DFT results

At the GGA-PBEsol level, AgGdSi (P-62m) (remark: without LO-TO splitting) shows an ω_max(Γ) of 276 cm-1. At the GGA-PBEsol level, PtCoW (Imm2) (remark: without LO-TO splitting) shows an ω_max(Γ) of 233 cm-1.